DFT results

According to PBE0-D3(BJ)//ωB97X-D3(BJ), gaseous GaCl2(NMe2) (name: dichloro(dimethylamido)gallium) has a first vertical ionization energy of 8.66 eV.